Computed values

Within r²SCAN, an In atom (neighbours O at 2.06, 2.11, 2.16, 2.18 and 2.26 Å; nearest metal In at 3.15 Å; 5.34 Å from the defect) at an O vacancy holding one H (charge 0; as H on metal; the missing O was bonded to 2 In and 1 Zn; nearest metals Zn at 1.8 Å, In at 1.8 Å, In at 3.3 Å, Ga at 3.5 Å and In at 3.5 Å) in amorphous InGaZnO_x (In/Ga/Zn molar ratio 4/2/3) (remark: not checked against measurements; a learned potential made the glass; it may ionize in a larger cell; this method's Ga and In couplings were 30 to 70% too small in two measured radicals; the isotropic part lacks core polarization; this form is never the stable one in HSE06) is found to have an isotropic ¹¹⁵In hyperfine coupling of 84.9 MHz, a principal ¹¹⁵In hyperfine value (smallest in size) of 83.4 MHz, a principal ¹¹⁵In hyperfine value (middle in size) of 83.4 MHz and a principal ¹¹⁵In hyperfine value (largest in size) of 87.8 MHz.